Computed values

Crystal, Case, Method, Remark, Result
amorphous gallium zinc oxide with an atomic Ga:Zn ratio of 1:2, "Zn atom (neighbours O at 1.85, 1.90 and 1.95 Å; nearest metal Zn at 2.87 Å; 2.6 Å from the defect) at an O vacancy (charge +2; the missing O was bonded to 2 Ga and 2 Zn; nearest metals Zn at 2.1 Å, Ga at 2.2 Å, Ga at 2.5 Å, Zn at 2.6 Å and Zn at 3.1 Å)", r²SCAN, such values missed their lab check; a learned potential made the glass; includes a lasting rearrangement of the glass, quadrupole coupling C_Q of ⁶⁷Zn 50.7 MHz; field-gradient asymmetry η 0.65
amorphous In-Ga-Zn-O (In:Ga:Zn = 2:1:3), "Zn atom (bonded to 4 O; 3.66 Å from the defect) at an O vacancy holding one H (charge +1; as H on metal; the missing O was bonded to 3 In and 1 Zn; nearest metals In at 2.0 Å, Zn at 2.3 Å, In at 2.4 Å, In at 2.5 Å and Zn at 2.8 Å)", LAK on r²SCAN geometries, such values missed their lab check; a learned potential made the glass, quadrupole coupling C_Q of ⁶⁷Zn -18.1 MHz
amorphous gallium zinc oxide with an atomic Ga:Zn ratio of 1:1, "Zn atom (neighbours O at 1.97, 2.00 and 2.00 Å; H at 1.57 Å; nearest metal Ga at 2.70 Å; 1.57 Å from the defect) at an O vacancy holding one H (charge -1; as H on metal; the missing O was bonded to 1 Ga and 3 Zn; nearest metals Zn at 1.7 Å, Ga at 1.7 Å, Zn at 1.8 Å, Zn at 2.1 Å and Zn at 3.7 Å)", HSE06 on r²SCAN geometries, such values missed their lab check; a learned potential made the glass; it may ionize in a larger cell; metals trap two of the electrons, quadrupole coupling C_Q of ⁶⁷Zn 31.4 MHz; field-gradient asymmetry η 0.72
amorphous indium zinc oxide with an atomic In:Zn ratio of 1:5, "Zn atom (bonded to 5 O; 3.96 Å from the defect) at an O vacancy (charge 0; the missing O was bonded to 4 Zn; nearest metals Zn at 1.7 Å, Zn at 1.7 Å, Zn at 1.8 Å, Zn at 2.4 Å and Zn at 3.2 Å)", LAK on r²SCAN geometries, "such values missed their lab check; a learned potential made the glass; the sign means little, as η is near 1", quadrupole coupling C_Q of ⁶⁷Zn 21.8 MHz
amorphous gallium zinc oxide with an atomic Ga:Zn ratio of 1:5, "Zn atom (bonded to 4 O; 2.27 Å from the defect) at an O vacancy (charge +2; the missing O was bonded to 5 Zn; nearest metals Zn at 2.3 Å, Zn at 2.3 Å, Zn at 2.4 Å, Zn at 2.6 Å and Zn at 2.7 Å)", r²SCAN, "such values missed their lab check; a learned potential made the glass; includes a lasting rearrangement of the glass; the sign means little, as η is near 1", quadrupole coupling C_Q of ⁶⁷Zn 13.7 MHz; field-gradient asymmetry η 0.96
amorphous indium zinc oxide with an atomic In:Zn ratio of 1:2, "Zn atom (bonded to 4 O at 1.94 to 2.00 Å), defect-free, quenched sample 4", LAK on r²SCAN geometries, such values missed their lab check; a learned potential made the glass, quadrupole coupling C_Q of ⁶⁷Zn 18.8 MHz
amorphous In-Ga-Zn-O (In:Ga:Zn = 1:1:4), "Zn atom (bonded to 4 O; 3.05 Å from the defect) at an O vacancy (charge +2; the missing O was bonded to 1 Ga and 2 Zn; nearest metals Zn at 2.1 Å, Zn at 2.3 Å, Ga at 2.9 Å, Zn at 3.1 Å and Zn at 3.2 Å)", HSE06 on r²SCAN geometries, such values missed their lab check; a learned potential made the glass, quadrupole coupling C_Q of ⁶⁷Zn 32.9 MHz
amorphous In-Zn oxide (In:Zn = 1:3), "Zn atom (bonded to 4 O at 1.90 to 2.05 Å) (the higher in coupling of 2 such), defect-free, quenched sample 6", LAK on r²SCAN geometries, such values missed their lab check; a learned potential made the glass, quadrupole coupling C_Q of ⁶⁷Zn 21.9 MHz